r²SCAN+rVV10 shifted to the HSE06 gap run on monoclinic Li2SnGeSe4 [Cm, No. 8] finished: RI (long-wavelength limit) = 2.79, high-frequency dielectric constant = 7.78, index of refraction at 589 nm = 3.32, birefringence Δn at long wavelengths = 0.295, birefringence (λ = 589 nm) = 0.751, photon energy at which the direct absorption coefficient reaches 1 μm⁻¹ = 2.27 eV
r²SCAN shifted to the HSE06 gap run on KCoIrS3 [P21/m] finished: RI (long-wavelength limit) = 2.69, high-frequency dielectric constant = 7.23, index of refraction at 589 nm = 3.15, birefringence Δn at long wavelengths = 0.629, birefringence (λ = 589 nm) = 1.245, photon energy at which the direct absorption coefficient reaches 1 μm⁻¹ = 2.16 eV